Compound  Symmetry  Theory  Result
VFeZn  I4mm  DFT (r2SCAN)  mean Bader basin volume (V) 11.1 Å³; mean Bader basin volume (Fe) 14.0 Å³; mean Bader basin volume (Zn) 14.3 Å³
Cr3SBr4Cl3  P3m1  r2SCAN+U+rVV10  nearest neighbours (Cr–S) 2.36 Å; nearest neighbours (Cr–Cl) 2.39 Å; nearest neighbours (Cr–Br) 2.50 Å
RaCrP2O7  P-1  r2SCAN+U shifted to the HSE06 gap  refractive index at 589 nm (at 10° from b) 1.67; refractive index at 589 nm (at 17° from c) 1.68; refractive index at 589 nm (at 16° from a) 1.69
YVS3  Pnma  r2SCAN shifted to the HSE06 gap  calculated onset above band gap 0.00 eV; onset of direct absorption at 10 per μm 1.26 eV; direct absorption at 589 nm 5.3 per μm; efficiency of an ideal solar cell 0.5 μm thick by direct absorption 33.0 %
Al3Pu(BO3)4  C2  DFT (r2SCAN)  nearest neighbours (B–O) 1.36 Å; nearest neighbours (Al–O) 1.84 Å; nearest neighbours (Pu–O) 2.36 Å
C18H15AlCl3P  P-1  hybrid DFT (HSE06)  calculated band gap 4.9 eV
MgHf  P-3m1  DFT (r2SCAN)  states at the Fermi level 0.54 per eV per atom
Li2Cu2NpSe4  C2/m  DFT (r2SCAN)  band centre from the valence band top (filled shells, Se 4p) -3.15 eV
Tl2AcPuS4  P2/m  r2SCAN+rVV10  electron density of states mass 3.2 m_e; effective density of conduction states at 300 K 1.4e+20 per cm³; distance to the next conduction band of its spin 0.00 eV; distance to the conduction bottom of the other spin 0.92 eV; hole mass 7.7 m_e; hole density of states mass 2.6 m_e
BaSrZn2  Pmc21  DFT (r2SCAN)  elastic constant (C11) 41.0 GPa; elastic constant (C12) 16.1 GPa; elastic constant (C13) 19.0 GPa; elastic constant (C22) 29.0 GPa; elastic constant (C23) 17.4 GPa; elastic constant (C33) 37.6 GPa
KYAs2O7  C2  r2SCAN shifted to the HSE06 gap  onset of direct absorption at 1 per μm 6.08 eV; calculated onset above band gap 0.23 eV; onset of direct absorption at 10 per μm 6.82 eV; direct absorption at 589 nm 0.00 per μm; efficiency of an ideal solar cell 0.5 μm thick by direct absorption 0.0 %
V2ZnGa  P4/mmm  DFT (r2SCAN)  volume 14 Å³/atom
TiAu2Zn6  C2/m  DFT (r2SCAN)  mean Bader charge (Ti) 1.43 e; mean Bader charge (Au) -1.20 e; mean Bader charge (Zn) 0.16 e
thallic sulfide  Cmc21  r2SCAN + spin-orbit coupling  valence spin splitting 3 meV; conduction spin splitting 0.00 meV; conduction spin splitting coefficient α 0.17 eV Å
NaPb2MnF11  C2/m  r2SCAN+U  distance to the next valence band of its spin 0.07 eV
alpha-ThSi2-type lanthanum disilicide  -  DFT (r2SCAN)  reflectance (450 nm) 45 %; reflectance (550 nm) 52 %; reflectance (633 nm) 55 %; reflectance (650 nm) 56 %
BaTiOF4  Pbcm  r2SCAN + spin-orbit coupling  valence spin splitting 0.00 meV; valence spin splitting coefficient α 0.00 eV Å; conduction spin splitting 0.00 meV; conduction spin splitting coefficient α 0.00 eV Å
Mg2ZnIn8  P4/mmm  DFT (r2SCAN)  bulk modulus 45 GPa
Sc8Zn2In  C2/m  DFT (r2SCAN)  electrons per atom (filled shells, In 5p) 3.0; band centre from the Fermi level (filled shells, In 5p) -1.85 eV
potassium trichlorocuprate(I)  Pnma  r2SCAN+rVV10  electron mass (along b) 0.35 m_e; electron mass (along c) 0.50 m_e; electron mass (along a) 0.52 m_e
Ta3Al3B  Fd-3m  DFT (r2SCAN)  volume 15 Å³/atom
AgTaTeO6  P-31c  DFT (r2SCAN)  mean Bader charge (Ag) 0.79 e; mean Bader charge (Ta) 3.01 e; mean Bader charge (Te) 3.41 e; mean Bader charge (O) -1.20 e
NbIr  P21/m  DFT (r2SCAN)  nearest neighbours (Nb–Ir) 2.62 Å
TlCuBr2F  P4/mmm  DFT (r2SCAN)  volume 22 Å³/atom